When HCOOH(ads) → COOH(ads) + H(ads) on Mo(321) at a CO precoverage of 9.0 nm⁻² (1.11 nm² cell) is calculated with rev-vdW-DF2 (remark: not checked against measurements; the surface itself rearranges; the layer rearranges into a higher form than its reference, and a lower one may exist; the layer has a lower arrangement that the search missed; the search may have missed a lower arrangement of the layer), the reaction energy for separately adsorbed reactants and products is -0.33 eV. We ran rev-vdW-DF2 on the elementary step CH<sub>2</sub>CHNCH<sub>2</sub>* + * → CH<sub>2</sub>CHNCH* + H* on NiAl(100) with Al termination (remark: this method missed its lab check) and found that its E<sub>a</sub> from the adsorbed reactant is 1.01 eV and its TS energy vs. gas-phase reactant is -2.39 eV. When Ge on Si's site near the interface of HfO2/SiO2 on Si(001) (2.5 Å into the amorphous SiO2 from interface 2, the first interface of SiO2 with HfO2, at a site bonded to 4 O) is calculated with HISS (remark: one site in one model; shallow levels aren't counted), the Fermi-level-independent charge state within the band gap of Si is 0.00 e. When a surface Hf atom (bonded to 6 O; 0.8 Å below the adsorbate-free surface's top heavy atom) beside intact adsorbed SiH4 on pristine (001) facet of m-HfO<sub>2</sub> (coverage 0.95 per nm²) is calculated with r²SCAN on r²SCAN+rVV10 geometries (remark: the surface is metastable, as it has a lower form; at best metastable, as a reacted form is lower; a bond of the surface opens), the initial-state Bader charge of Hf (no core hole) is 2.65 e and the q<sub>Bader</sub>(Hf) with the core hole (hole charge included) is 2.79 e. We ran PBEsol on HSE06 geometries on Si<sub>Al</sub>-Hf<sub>Al</sub> in wurtzite aluminum nitride [P6<sub>3</sub>mc, hexagonal] (charge +1, spin 1/2, about C1 symmetry, nucleus: N with 1 Si at 1.73 Å, 2 Al at 1.92 to 1.94 Å and 1 Hf at 2.13 Å, 2.13 Å from the atom with the most spin) (remark: sensitive to the k-mesh) and found that its ¹⁴N Fermi contact hyperfine constant is 13.9 MHz, its dipolar hyperfine coupling T of ¹⁴N (A∥ = A<sub>iso</sub> + 2T) is 1.25 MHz, its e²Qq/h (¹⁴N) is -1.03 MHz and its N↑ − N↓ in the atom's Voronoi cell is 0.057 electrons. We ran r²SCAN+rVV10 on a free-standing (001) slab of monoclinic (P21/c) ZrO<sub>2</sub> with 6 cation layers (2×1 cell, bare, doped with 2 Nd for Zr and 1 O vacancy per 54 Å² cell, dopants in the outermost cation layer) (remark: not checked against measurements; includes a lasting rearrangement of the host) and found that its mean CN_eff(Nd) is 4.65, its mean Nd bond distance is 2.330 Å, its ⟨q<sub>Bader</sub>⟩ of Nd is 2.16 e, its smallest neodymium–neodymium spacing is 4.60 Å, its closest Nd-to-O-vacancy distance is 2.27 Å and its average bond vector change in regions remote from the dopants is 0.05 Å. When an O atom (bonded to 3 In; 3.09 Å from the defect) at interstitial H (charge -1; as H on metal; nearest metals In at 1.8 Å, In at 1.9 Å, Zn at 2.6 Å, In at 3.2 Å and Zn at 3.5 Å) in amorphous ternary oxide containing indium and zinc in a mole ratio of 2 to 1 is calculated with LAK on r²SCAN geometries (remark: such values missed their lab check; a learned potential made the glass; usually not the lowest form at this charge), the ¹⁷O C_Q is 4.75 MHz. We ran DFT (r2SCAN) on one impact of a neutral 5 eV Cl atom on clean (111) surface of copper (incident along the normal, on a line that passes 0.71 Å from Cu at the top and 1.90 Å from Cu at the top, slab at 0 K, at the moment of the greatest force on the projectile) (remark: not checked against measurements; one trajectory, not a mean) and found that its potential energy referenced to the undisturbed surface and a distant projectile is 1.47 eV. When an individual Y atom on the (100) surface of Pd is calculated with transition-state theory on PBEsol (remark: the same calculation in r2SCAN+rVV10 missed its lab check on barriers; the prefactor is assumed, and may be tenfold off), the k<sub>ex</sub> per path, adatom ↔ surface atom (T = 25 °C) is 0.00012 s⁻¹, the k<sub>ex</sub> per path, adatom ↔ surface atom (T = 100 °C) is 0.23 s⁻¹, the k<sub>ex</sub> per path, adatom ↔ surface atom (T = 250 °C) is 1200 s⁻¹ and the k<sub>ex</sub> per path, adatom ↔ surface atom (T = 400 °C) is 140000 s⁻¹. When the vapor-phase conversion of NbBr<sub>5</sub> to Nb(CH<sub>3</sub>CH(CH<sub>3</sub>)O)Br<sub>4</sub> by protonolysis with CH<sub>3</sub>CH(CH<sub>3</sub>)OH (byproduct HBr) is calculated with r²SCAN-D4//ωB97X-D3(BJ) (remark: the same calculation in ωB97M-V missed its lab check on transition metals' reaction enthalpies), the molar reaction enthalpy Δ<sub>r</sub>H at T = 298 K is -46.5 kJ mol⁻¹. We ran RPBE ΔSCF on r²SCAN+rVV10 geometries on a Ga atom (in CH3Ga; bonded to C, and to 3 Ta of the surface) of reacted GaMe3 (split into CH3Ga (on Ta) and 2 × CH3 (on Ta)) on adsorbate-free Ta(110) (coverage 0.81 per nm²) (remark: not checked against measurements; other products may be lower) and found that its work-function-corrected Ga 2p3/2 core-level shift relative to Ga bonded to 3 C in gaseous GaMe3 (adsorbate-free surface Φ added) is -2.33 eV. We ran hybrid DFT (HSE06) on Fe on Zr's site in monoclinic ZrO2 [P21/c] (net spin 5 μB at charge +1 and 4 μB at charge 0) (remark: the spin is unsure; from an extrapolated curve; such values missed their lab check) and found that its reorganization energy in charge state +1, from the optimized geometry of charge state 0 is 1.12 eV and its Huang–Rhys factor in charge state +1, starting from the geometry of charge state 0 is 30.